{"compound": "C6H6Br2As2O", "space_group": "#2", "method": "r2SCAN+D3(BJ)", "atomic volume [Å3/atom]": 15}
{"compound": "vanadium palladium telluride (VPdTe4)", "space_group": "#8", "method": "HSE06 hybrid DFT", "calculated band gap [eV]": 0.0}